Lu2Si2O7 in Fd-3m, +1% uniaxial strain along [110] by r2SCAN meta-GGA => energy relative to the unstrained cell 0.976 meV/atom, uniaxial stress, positive in tension 3.880 GPa